First-principles data

LAK on r²SCAN geometries gives an O atom (of a hydroxyl; neighbours Ga at 2.03 Å (which has 3 O), Ga at 2.05 Å (5 O), Ga at 2.18 Å (5 O); H at 0.987 Å; 0.99 Å from the defect) at interstitial H (charge -1; as a hydroxyl; nearest metals Ga at 2.5 Å, Ga at 2.5 Å, Ga at 2.6 Å, Ga at 2.6 Å and Ga at 3.0 Å) in amorphous In-Ga oxide (In:Ga = 1:5) (remark: such values missed their lab check; a learned potential made the glass; metals trap two of the electrons, and in HSE06 such forms are almost never as stable as charge +1) a NQCC C_Q for ¹⁷O of -4.65 MHz and a η<sub>Q</sub> of 0.22.
LAK on r²SCAN geometries gives an O atom (neighbours Ga at 1.84 Å (which has 4 O), Zn at 2.01 Å (4 O), In at 2.11 Å (5 O); 3.6 Å from the defect) at an O vacancy holding one H (charge -1; as H on metal; the missing O was bonded to 4 Zn; nearest metals Zn at 1.8 Å, Zn at 1.9 Å, Zn at 2.1 Å, Zn at 2.1 Å and Ga at 3.5 Å) in amorphous In-Ga-Zn oxide (In:Ga:Zn = 5:1:6) (remark: such values missed their lab check; a learned potential made the glass; it may ionize in a larger cell; metals trap two of the electrons, and in HSE06 such forms are almost never as stable as charge +1) a NQCC C_Q for ¹⁷O of 5.25 MHz and a η<sub>Q</sub> of 0.39.
LAK on r²SCAN geometries gives an O atom (bonded to 1 In and 2 Ga; 2.42 Å from the defect) at interstitial H (charge -1; as H on metal; nearest metals Ga at 1.7 Å, Ga at 1.8 Å, Ga at 2.7 Å, Ga at 2.9 Å and Zn at 3.2 Å) in amorphous In-Ga-Zn-O (In:Ga:Zn = 1:4:1) (remark: such values missed their lab check; a learned potential made the glass; usually not the lowest form at this charge) a NQCC C_Q for ¹⁷O of 3.56 MHz.
LAK on r²SCAN geometries gives an O atom (bonded to 1 In and 2 Ga; 3.45 Å from the defect) at an O vacancy (charge +2; the missing O was bonded to 3 In and 1 Ga; nearest metals In at 2.3 Å, In at 2.4 Å, Ga at 2.4 Å, In at 2.5 Å and Ga at 3.7 Å) in amorphous In-Ga-Zn-O (In:Ga:Zn = 3:2:1) (remark: such values missed their lab check; a learned potential made the glass; the sign means little, as η is near 1) a NQCC C_Q for ¹⁷O of 3.62 MHz.
LAK on r²SCAN geometries gives an O atom (bonded to 4 In; to 3 In without the defect; 2.54 Å from the defect) at interstitial H (charge -1; as H on metal; nearest metals In at 1.8 Å, In at 2.0 Å, Ga at 2.9 Å, In at 3.1 Å and In at 3.3 Å) in a-In-Ga-O (cation ratio In:Ga = 3:1) (remark: such values missed their lab check; a learned potential made the glass; usually not the lowest form at this charge; the sign means little, as η is near 1) a NQCC C_Q for ¹⁷O of -1.08 MHz.
HSE06 on r²SCAN geometries predicts that an O atom (bonded to 1 Ga and 2 Zn; 3.98 Å from the defect) at an O vacancy (charge 0; the missing O was bonded to 2 Ga and 1 Zn; nearest metals Ga at 1.5 Å, Ga at 1.6 Å, Zn at 1.9 Å, Ga at 3.5 Å and Zn at 3.5 Å) in amorphous In-Ga-Zn-O (In:Ga:Zn = 1:3:2) (remark: such values missed their lab check; a learned potential made the glass) has a NQCC C_Q for ¹⁷O of -3.11 MHz.
r²SCAN with semicore states predicts that an O atom (bonded to 1 In and 3 Zn at 1.92 to 2.19 Å) in amorphous In-Zn oxide (In:Zn = 1:2) (defect-free, quenched sample 7) (remark: such values missed their lab check; a learned potential made the glass) has a NQCC C_Q for ¹⁷O of 1.96 MHz.
HSE06 on r²SCAN geometries predicts that an O atom (bonded to 2 In and 1 Ga; to 2 In and 2 Ga without the defect; 2.88 Å from the defect) at interstitial H (charge -1; as a hydroxyl; nearest metals Ga at 2.4 Å, Ga at 2.5 Å, Ga at 2.5 Å, In at 2.9 Å and Ga at 3.2 Å) in a-In-Ga-O (cation ratio In:Ga = 1:2) (remark: such values missed their lab check; a learned potential made the glass; metals trap two of the electrons, and in HSE06 such forms are almost never as stable as charge +1; the sign means little, as η is near 1) has a NQCC C_Q for ¹⁷O of -4.15 MHz.
LAK on r²SCAN geometries gives an O atom (bonded to 1 In and 3 Zn; 3.03 Å from the defect) at an O vacancy with one H 3.2 Å away (charge -1; as H on metal; the missing O was bonded to 4 Zn; the metals nearest to the vacant site are Zn at 1.5 Å, Zn at 1.6 Å, Zn at 2.0 Å, Zn at 2.7 Å and Zn at 3.2 Å) in a-In-Zn-O (cation ratio In:Zn = 1:3) (remark: such values missed their lab check; a learned potential made the glass; it may ionize in a larger cell; metals trap two of the electrons, and in HSE06 such forms are almost never as stable as charge +1) a NQCC C_Q for ¹⁷O of -2.43 MHz.
LAK on r²SCAN geometries gives an O atom (bonded to 2 In, 1 Ga and 1 Zn; 3.70 Å from the defect) at interstitial H (charge +1; as a hydroxyl; nearest metals Ga at 2.5 Å, In at 2.6 Å, In at 2.6 Å, In at 2.8 Å and Zn at 3.2 Å) in amorphous In-Ga-Zn-O (In:Ga:Zn = 2:3:1) (remark: such values missed their lab check; a learned potential made the glass; includes a lasting rearrangement of the glass) a NQCC C_Q for ¹⁷O of 1.84 MHz.
r²SCAN predicts that an O atom (bonded to 2 Ga and 1 Zn; 3.09 Å from the defect) at an O vacancy (charge 0; the missing O was bonded to 2 Ga and 1 Zn; nearest metals Ga at 1.4 Å, Ga at 1.7 Å, Zn at 2.3 Å, Ga at 3.1 Å and Ga at 3.1 Å) in a-Ga-Zn-O (cation ratio Ga:Zn = 2:1) (remark: such values missed their lab check; a learned potential made the glass) has a NQCC C_Q for ¹⁷O of 5.36 MHz and a η<sub>Q</sub> of 0.47.
r²SCAN gives an O atom (neighbours Zn at 1.90 Å (which has 4 O), Zn at 2.06 Å (4 O), In at 2.15 Å (3 O), In at 2.42 Å (6 O); 2.44 Å from the defect) at an O vacancy with one H 3.5 Å away (charge -1; as H on metal; the missing O was bonded to 1 In and 3 Zn; the metals nearest to the vacant site are In at 1.6 Å, Zn at 1.9 Å, Zn at 2.6 Å, Zn at 2.6 Å and Zn at 3.0 Å) in a-In-Zn-O (cation ratio In:Zn = 1:5) (remark: such values missed their lab check; a learned potential made the glass; metals trap two of the electrons, and in HSE06 such forms are almost never as stable as charge +1; includes a lasting rearrangement of the glass) a NQCC C_Q for ¹⁷O of 2.30 MHz and a η<sub>Q</sub> of 0.47.
r²SCAN gives an O atom (bonded to 3 Ga; 2.34 Å from the defect) at an O vacancy with one H 3.0 Å away (charge -1; as H on metal; the missing O was bonded to 3 Ga; the metals nearest to the vacant site are Ga at 1.5 Å, Ga at 1.8 Å, Ga at 2.3 Å, Ga at 3.2 Å and Ga at 3.5 Å) in amorphous-phase Ga<sub>2</sub>O<sub>3</sub> (remark: such values missed their lab check; a learned potential made the glass; metals trap two of the electrons) a NQCC C_Q for ¹⁷O of 6.36 MHz and a η<sub>Q</sub> of 0.09.
r²SCAN gives an O atom (bonded to 2 Ga and 1 Zn; 2.84 Å from the defect) at an O vacancy (charge +2; the missing O was bonded to 2 Ga and 1 Zn; nearest metals Zn at 2.2 Å, Ga at 2.4 Å, Ga at 2.9 Å, Zn at 3.3 Å and Ga at 3.3 Å) in a-Ga-Zn-O (cation ratio Ga:Zn = 5:1) (remark: such values missed their lab check; a learned potential made the glass; includes a lasting rearrangement of the glass) a NQCC C_Q for ¹⁷O of 6.39 MHz and a η<sub>Q</sub> of 0.23.
HSE06 on r²SCAN geometries gives an O atom (bonded to 1 In, 2 Ga and 1 Zn; 3.22 Å from the defect) at interstitial H (charge +1; as a hydroxyl; nearest metals Zn at 2.4 Å, In at 2.6 Å, In at 2.7 Å, Zn at 2.9 Å and Zn at 3.0 Å) in amorphous In-Ga-Zn-O (In:Ga:Zn = 1:1:2) (remark: such values missed their lab check; a learned potential made the glass) a NQCC C_Q for ¹⁷O of 3.21 MHz.
r²SCAN with semicore states predicts that an O atom (bonded to 1 Ga and 3 Zn at 1.82 to 2.25 Å) in a-Ga-Zn-O (cation ratio Ga:Zn = 1:1) (no defects, quench #7) (remark: such values missed their lab check; a learned potential made the glass) has a NQCC C_Q for ¹⁷O of -3.52 MHz.
r²SCAN with semicore states predicts that an O atom (bonded to 4 In at 2.14 to 2.27 Å) in amorphous In-Zn oxide (In:Zn = 5:1) (defect-free, quenched sample 6) (remark: such values missed their lab check; a learned potential made the glass) has a NQCC C_Q for ¹⁷O of 0.89 MHz.
HSE06 on r²SCAN geometries predicts that an O atom (bonded to 2 In and 1 Zn; 3.02 Å from the defect) at an O vacancy holding one H (charge +1; as H on metal; the missing O was bonded to 3 In and 1 Zn; nearest metals In at 2.1 Å, In at 2.2 Å, In at 2.5 Å, Zn at 2.7 Å and In at 3.6 Å) in a-In-Zn-O (cation ratio In:Zn = 2:1) (remark: such values missed their lab check; a learned potential made the glass; includes a lasting rearrangement of the glass) has a NQCC C_Q for ¹⁷O of 5.13 MHz.
LAK on r²SCAN geometries predicts that an O atom (bonded to 1 In and 3 Zn at 1.88 to 2.17 Å) in amorphous In-Ga-Zn-O (In:Ga:Zn = 2:1:3) (no defects, quench #4) (remark: such values missed their lab check; a learned potential made the glass) has a NQCC C_Q for ¹⁷O of -2.04 MHz.
r²SCAN gives an O atom (bonded to 1 Ga and 2 Zn; 3.58 Å from the defect) at an O vacancy (charge +2; the missing O was bonded to 2 Ga and 1 Zn; nearest metals Ga at 1.6 Å, Ga at 2.0 Å, Zn at 2.4 Å, Ga at 3.3 Å and Zn at 3.3 Å) in amorphous In-Ga-Zn-O (In:Ga:Zn = 1:3:6) (remark: such values missed their lab check; a learned potential made the glass; includes a lasting rearrangement of the glass) a NQCC C_Q for ¹⁷O of 3.68 MHz and a η<sub>Q</sub> of 0.16.
r²SCAN with semicore states gives an O atom (bonded to 1 Ga and 3 Zn at 1.86 to 2.11 Å) in a-Ga-Zn-O (cation ratio Ga:Zn = 1:5) (no defects, quench #3) (remark: such values missed their lab check; a learned potential made the glass) a NQCC C_Q for ¹⁷O of -2.27 MHz.
r²SCAN gives an O atom (bonded to 1 In, 2 Ga and 1 Zn; 3.50 Å from the defect) at interstitial H (charge -1; as a hydroxyl; nearest metals In at 2.4 Å, Ga at 2.5 Å, In at 2.8 Å, In at 2.8 Å and In at 3.2 Å) in amorphous In-Ga-Zn-O (In:Ga:Zn = 2:1:1) (remark: such values missed their lab check; a learned potential made the glass; it may ionize in a larger cell; metals trap two of the electrons, and in HSE06 such forms are almost never as stable as charge +1; includes a lasting rearrangement of the glass) a NQCC C_Q for ¹⁷O of 2.31 MHz and a η<sub>Q</sub> of 0.73.
r²SCAN predicts that an O atom (bonded to 1 In and 2 Ga; 3.94 Å from the defect) at interstitial H (charge -1; as H on metal; nearest metals Ga at 1.5 Å, Ga at 1.7 Å, Ga at 2.9 Å, In at 3.0 Å and In at 3.3 Å) in a-In-Ga-O (cation ratio In:Ga = 1:1) (remark: such values missed their lab check; a learned potential made the glass; usually not the lowest form at this charge; the sign means little, as η is near 1) has a NQCC C_Q for ¹⁷O of -5.32 MHz and a η<sub>Q</sub> of 0.94.
HSE06 on r²SCAN geometries gives an O atom (bonded to 1 Ga and 2 Zn; 3.44 Å from the defect) at an O vacancy holding one H (charge -1; as H on metal; the missing O was bonded to 1 Ga and 3 Zn; nearest metals Zn at 1.3 Å, Ga at 1.7 Å, Zn at 2.0 Å, Zn at 2.1 Å and Zn at 3.2 Å) in a-Ga-Zn-O (cation ratio Ga:Zn = 1:2) (remark: such values missed their lab check; a learned potential made the glass; it may ionize in a larger cell; metals trap two of the electrons, and in HSE06 such forms are almost never as stable as charge +1) a NQCC C_Q for ¹⁷O of 4.35 MHz.